First-principles data

Formula	Case	Functional	Remark	ΔE_sol (free gas → lowest-energy site, negative if exothermic, median over 5 cells) [eV]
densified amorphous SiO2	one CO2 molecule	rev-vdW-DF2 on r2SCAN+rVV10 geometries	not checked against measurements; the glass is a bond-switching model	-0.04